{"compound": "Ba2PtCu", "space_group": "R3m, rhombohedral", "system": "-2.25% biaxial strain in the (0001) plane, other dimensions held", "method": "DFT-PBEsol", "density of states within about 0.2 eV of the Fermi level [states/eV per atom]": 0.971, "mean Fermi velocity [10⁵ m/s]": 2.784, "energy relative to the unstrained cell [meV/atom]": 9.745, "mean in-plane stress, positive in tension [GPa]": -1.897}
{"compound": "HfZr2Rh3", "space_group": "Immm, orthorhombic", "system": "-1.5% biaxial strain in the (001) plane", "method": "OFR2", "density of states within about 0.2 eV of the Fermi level [states/eV per atom]": 0.390, "energy relative to the unstrained cell [meV/atom]": 7.795, "mean in-plane stress, positive in tension [GPa]": -4.770}
{"compound": "Pt3Te2", "space_group": "R32, rhombohedral", "system": "-1.5% biaxial strain in the (11-20) plane", "method": "DFT-r2SCAN", "density of states within about 0.2 eV of the Fermi level [states/eV per atom]": 0.294, "energy relative to the unstrained cell [meV/atom]": 5.111, "mean in-plane stress, positive in tension [GPa]": -2.597}
{"compound": "YSb", "space_group": "Pm-3m", "system": "on the lattice of LaSb", "method": "DFT-HSE06", "density of states within about 0.2 eV of the Fermi level [states/eV per atom]": 0.420}
{"compound": "AgZn2GaO4", "space_group": "I-42m", "method": "DFT-PBEsol", "density of states within about 0.2 eV of the Fermi level [states/eV per atom]": 0.221}
{"compound": "CaLaRh4Ge4", "space_group": "P4/mmm", "method": "DFT-HSE06", "density of states within about 0.2 eV of the Fermi level [states/eV per atom]": 0.303}
{"compound": "ScMnGe", "space_group": "P4/nmm, tetragonal", "method": "optPBE-vdW", "density of states within about 0.2 eV of the Fermi level [states/eV per atom]": 0.678, "spin polarisation near the Fermi level [%]": -12.85, "largest spin moment on one atom [μB]": 2.203, "energy relative to the P-62m structure [meV/atom]": 3.15}
{"compound": "CrWN2", "space_group": "Pmm2, orthorhombic", "system": "-1.6% biaxial strain in the (001) plane", "method": "AM05", "density of states within about 0.2 eV of the Fermi level [states/eV per atom]": 0.606, "mean Fermi velocity [10⁵ m/s]": 3.372}
{"compound": "TaP", "space_group": "Cmcm, orthorhombic", "system": "+2% biaxial strain in the (001) plane, other dimensions held", "method": "DFT-PBEsol", "density of states within about 0.2 eV of the Fermi level [states/eV per atom]": 0.474, "mean Fermi velocity [10⁵ m/s]": 4.930, "energy relative to the unstrained cell [meV/atom]": 16.13, "mean in-plane stress, positive in tension [GPa]": 8.207}
{"compound": "CoPt3Ni2Si3", "space_group": "Imm2, orthorhombic", "system": "+0.5% uniaxial strain along [001]", "method": "DFT-r2SCAN", "density of states within about 0.2 eV of the Fermi level [states/eV per atom]": 0.635, "energy relative to the unstrained cell [meV/atom]": 0.206, "uniaxial stress, positive in tension [GPa]": 0.793}
{"compound": "TiCo2PdSi4", "space_group": "Pm, monoclinic", "method": "WC", "density of states within about 0.2 eV of the Fermi level [states/eV per atom]": 0.476}
{"compound": "RhAs", "space_group": "Pnma", "system": "+0.8% uniaxial strain along [001]", "method": "DFT-PBEsol", "density of states within about 0.2 eV of the Fermi level [states/eV per atom]": 0.475, "energy relative to the unstrained cell [meV/atom]": 0.437, "uniaxial stress, positive in tension [GPa]": 1.176}
{"compound": "CoPtAl2", "space_group": "P21, monoclinic", "system": "-0.75% uniaxial strain along [100]", "method": "DFT-r2SCAN", "density of states within about 0.2 eV of the Fermi level [states/eV per atom]": 0.215, "spin polarisation near the Fermi level [%]": -10.31, "largest spin moment on one atom [μB]": 1.175}
{"compound": "Ba2IrO4", "space_group": "I4/mmm, tetragonal", "system": "on the lattice of Sr2IrO4", "method": "DFT-HSE06", "remark": "doubtful: the cells may be in different spin or electronic states, so their differences needn't come from the stated change", "density of states within about 0.2 eV of the Fermi level [states/eV per atom]": 0.331, "shear modulus (Hill average) [GPa]": 42.05, "Young's modulus (Hill average) [GPa]": 118.5, "elastic constant C11 [GPa]": 276.8, "elastic constant C12 [GPa]": 260.9}
{"compound": "Hf2Ir2CoNiAl2", "space_group": "P-4m2, tetragonal", "system": "+2% uniaxial strain along [100], other dimensions held", "method": "DFT-PBEsol", "density of states within about 0.2 eV of the Fermi level [states/eV per atom]": 0.496, "spin polarisation near the Fermi level [%]": 20.48, "largest spin moment on one atom [μB]": 1.019, "energy relative to the unstrained cell [meV/atom]": 5.484, "uniaxial stress, positive in tension [GPa]": 5.963}
{"compound": "Ir2B3", "space_group": "P63/mmc, hexagonal", "system": "on the lattice of Co2B3", "method": "DFT-r2SCAN", "density of states within about 0.2 eV of the Fermi level [states/eV per atom]": 0.203}
{"compound": "Te", "space_group": "Pm-3m, cubic", "system": "at 6 GPa", "method": "GW (G0W0 from PBEsol)", "density of states within about 0.2 eV of the Fermi level [states/eV per atom]": 0.520, "mean Fermi velocity [10⁵ m/s]": 16.33}
{"compound": "CaAuCdGe2", "space_group": "I-4m2, tetragonal", "system": "on the lattice of BaAuCdGe2", "method": "DFT-r2SCAN", "density of states within about 0.2 eV of the Fermi level [states/eV per atom]": 0.236}
{"compound": "NiS2", "space_group": "P-3m1, trigonal", "method": "vdW-DF-cx", "density of states within about 0.2 eV of the Fermi level [states/eV per atom]": 0.470, "mean Fermi velocity [10⁵ m/s]": 4.537, "shear modulus (Hill average) [GPa]": 41.99, "Young's modulus (Hill average) [GPa]": 106.3, "elastic constant C11 [GPa]": 207.7, "elastic constant C12 [GPa]": 67.45}
{"compound": "Pt2Pd3Si4", "space_group": "P3m1, trigonal", "system": "on the lattice of Pt2Ni3Si4", "method": "mBEEF", "density of states within about 0.2 eV of the Fermi level [states/eV per atom]": 0.355}
{"compound": "Ta2Nb2CN3", "space_group": "Cm, monoclinic", "method": "DFT-r2SCAN", "density of states within about 0.2 eV of the Fermi level [states/eV per atom]": 0.318}
{"compound": "Mn4GaC2As", "space_group": "P-6m2, hexagonal", "system": "at 1.5 GPa", "method": "SCAN", "density of states within about 0.2 eV of the Fermi level [states/eV per atom]": 0.419, "spin polarisation near the Fermi level [%]": -29.91, "largest spin moment on one atom [μB]": 2.412}
{"compound": "RhPt5", "space_group": "Cmmm", "method": "DFT (LDA)", "density of states within about 0.2 eV of the Fermi level [states/eV per atom]": 1.878}
{"compound": "Sr6ZnAl", "space_group": "Cmmm", "method": "HSEsol", "density of states within about 0.2 eV of the Fermi level [states/eV per atom]": 0.558}
{"compound": "NiCu3O6", "space_group": "Cmmm, orthorhombic", "method": "MS0", "density of states within about 0.2 eV of the Fermi level [states/eV per atom]": 0.205, "spin polarisation near the Fermi level [%]": -16.90, "largest spin moment on one atom [μB]": 0.990}
{"compound": "VS3", "space_group": "Cmcm, orthorhombic", "system": "at 1 GPa", "method": "MS-B86bl", "density of states within about 0.2 eV of the Fermi level [states/eV per atom]": 0.316}
{"compound": "Y4Hf3", "space_group": "I4/mmm, tetragonal", "method": "optB88-vdW", "remark": "doubtful: the average over energy may be far from the value at the Fermi level itself, and can even change the other way", "density of states within about 0.2 eV of the Fermi level [states/eV per atom]": 1.625}
{"compound": "Cu3Sn", "space_group": "P63/mmc, hexagonal", "method": "DFT-PBEsol", "density of states within about 0.2 eV of the Fermi level [states/eV per atom]": 0.258}
{"compound": "Fe3GeO4", "space_group": "I-42m, tetragonal", "system": "at 1.5 GPa", "method": "DFT-HSE06", "remark": "not the ground state", "density of states within about 0.2 eV of the Fermi level [states/eV per atom]": 0.154, "spin polarisation near the Fermi level [%]": -100, "largest spin moment on one atom [μB]": 3.765}
{"compound": "Cu2In3Sn2", "space_group": "C2/m, monoclinic", "method": "r²SCAN+SOC", "density of states within about 0.2 eV of the Fermi level [states/eV per atom]": 0.393}
{"compound": "Mo5Co3Ni2", "space_group": "Cm, monoclinic", "system": "at 10 GPa", "method": "HSE12s", "density of states within about 0.2 eV of the Fermi level [states/eV per atom]": 0.550}
{"compound": "Ag3Cu2NiIn2", "space_group": "R3m, rhombohedral", "system": "at 5 GPa", "method": "DFT-r2SCAN", "density of states within about 0.2 eV of the Fermi level [states/eV per atom]": 0.278}